DFT results

According to HSE06, sulfur incorporated on the arsenic sublattice in As2 Ir1 Rh1 Ti2 in Pm (site multiplicity 1, Wyckoff letter b, coordinates 0.12, 0.5, 0.88) (remark: further charges may be stable) has an ε(1+/0) − Ev of 1.58 eV and an Ec − ε(1+/0) of 0.15 eV.

According to HSE06, magnesium incorporated on the gallium sublattice in Ga4 O15 Sr6 Y2 in C2 (on the 4c site with fractional coordinates (0.19, 0.07, 0.76)) has an ε(2+/1+) − Ev of 0.64 eV, an Ec − ε(2+/1+) of 4.59 eV, an ε(1+/1-) − Ev of 0.99 eV and an Ec − ε(1+/1-) of 4.24 eV.

At the HSE06 level, As on Si's site next to P on Si's site in zinc-blende SiGe in F-43m (an ordered alloy) (remark: As_Si–P_Si(+1) can rearrange into a lower defect; As_Si–P_Si can rearrange into a lower defect; P_Si(+1) can rearrange into a lower defect) shows a binding energy Eb (positive means attraction) for EF at the CBM of -0.09 eV and a binding energy Eb (positive means attraction) for neutral pair from neutral constituents of -0.09 eV.

According to HSE06, the B1 Cu1 S1 Se1(221) surface in Cc (top layer CuS, then CuB2SeS, from the bulk band edges) has a CBM depth below vacuum of 3.3 eV.